## a-InGaZnO4 with OH coverage of 6.9 nm⁻², O atom (in C2H7OSn; bonded to H and Sn; accepting an H bond from O, donating an H bond to O) of the adsorbed product of the step O-SnMe3* + H2O → O-SnMe2(OH)* + CH4 (earlier: SnMe4 binds at O-H and loses Me as CH4), coverage 0.86 per nm²
PBEsol ΔSCF on r²SCAN+rVV10 geometries results
remark: not checked against measurements; one small patch, and a learned potential made the glass; the surface is metastable, as it has a lower form; the product may have lower forms
ΔBE(O 1s) vs. gas-phase H2O (reference O bonded to 2 H): -3.82 eV

## amorphous In-Ga-Zn oxide (In:Ga:Zn = 3:1:1), O atom (of a hydroxyl; neighbours Ga at 1.93 Å (which has 4 O), Zn at 2.08 Å (5 O), In at 2.22 Å (6 O); H at 1.015 Å; 1.01 Å from the defect) at interstitial H (charge -1; as a hydroxyl; nearest metals Ga at 2.4 Å, Zn at 2.5 Å, In at 2.6 Å, In at 2.8 Å and In at 2.9 Å)
HSE06 ΔSCF on r²SCAN geometries results
remark: a learned potential made the glass; it may ionize in a larger cell; metals trap two of the electrons, and in HSE06 such forms are almost never as stable as charge +1; includes a lasting rearrangement of the glass; without the cell's charged background, about 0.2 eV higher per unit of positive charge
O 1s core-level binding energy shift relative to the O average in the defect-free film: 2.02 eV

## α-cristobalite SiO2(101) with 4.9 single silanols per nm², O atom (in C4H10AlO3; bonded to 2 O) of the adsorbed product of the step O-AlEt2* + O3 → O-AlEt(OOOEt)* (earlier: AlEt3 monomer binds at O-H and loses Et as C2H6), coverage 0.61 per nm²
PBEsol ΔSCF on r²SCAN+rVV10 geometries results
remark: not checked against measurements; the product may have lower forms; less sure, as electrons probably drifted into a level that the hole pulls down
ΔE_B(O 1s) vs. gaseous O3 (O bonded to 2 O): -7.30 eV

## beta-Ga2O3 [C2/m, #12], Al-on-Ga substitution adjacent to Li in an interstitial position, charge +1, on the Ga site with 6 O at 1.94 to 2.07 Å, atom: O with 1 Li at 1.76 Å, 2 Ga at 1.90 to 2.00 Å and 1 Al at 1.92 Å, 1.8 Å from the defect
PBEsol ΔSCF on r²SCAN geometries results
remark: such values missed their lab check
O 1s core-level shift relative to the same site in the perfect crystal: 0.64 eV
O 1s BE shift referenced to the mean over O sites in the pristine host: 0.42 eV

## rutile TiO2 [P42/mnm, #136], Ga-on-Ti substitution adjacent to H in an interstitial position, charge 0, atom: O with 1 H at 0.98 Å, 1 Ga at 2.03 Å and 2 Ti at 2.13 to 2.14 Å, 1.0 Å from the defect
PBEsol ΔSCF on r²SCAN geometries results
remark: such values missed their lab check
O 1s core-level binding energy shift from the defect-free crystal: 1.63 eV

## amorphous gallium zinc oxide with an atomic Ga:Zn ratio of 5:1, O atom (neighbours Ga at 1.94 Å (which has 4 O), Ga at 1.97 Å (5 O), Ga at 2.07 Å (5 O); 2.23 Å from the defect) at an O vacancy holding one H (charge +1; as H on metal; the missing O was bonded to 3 Ga; nearest metals Ga at 1.8 Å, Ga at 1.8 Å, Ga at 2.0 Å, Zn at 2.9 Å and Ga at 3.0 Å)
HSE06 ΔSCF on r²SCAN geometries results
remark: not checked against measurements; a learned potential made the glass; without the cell's charged background, about 0.2 eV higher per unit of positive charge
O 1s core-level binding energy shift relative to the O average in the defect-free film: -0.15 eV

## pristine NiAl (110) facet, O atom (bonded to W, and to Al of the surface) of intact adsorbed WOCl4, coverage 1.08 per nm²
r²SCAN ΔSCF on r²SCAN+rVV10 geometries results
remark: not checked against measurements; partly dissociated, with a bond stretched by over 18%
O 1s binding energy shift relative to O bonded to W in gas-phase WOCl4 (work function of the adsorbate-free surface added): -3.53 eV
O 1s BE shift, initial-state part (adsorbate-free surface WF added, reference: O bonded to W in gas-phase WOCl4): -0.82 eV
electronic relaxation part of the work-function-corrected oxygen 1s XPS shift vs. O attached to W in WOCl4 vapour (Φ of the adsorbate-free surface added): -2.71 eV

## HfO2 on Ge(001), O atom (bonded to 3 Hf at 2.06 to 2.26 Å; 4.0 Å from the defect's centre; 3.0 Å into the amorphous HfO2 from the interface) at a Ge dangling bond (backed by three Ge) with added Cl (charge 0; 0.2 Å into the amorphous HfO2 from the interface) in a stack
PBEsol ΔSCF on HSE06 geometries results
remark: atoms' shifts narrowly missed their lab check; one small model of the interface; includes a wider rearrangement of the stack
O 1s core-level shift relative to the same atom in the defect-free structure: -0.27 eV
O 1s core-level shift in the initial-state approximation, with respect to the same atom in the absence of the defect: -0.21 eV
final-state relaxation contribution to the O 1s BE shift vs. the same atom with no defect: -0.06 eV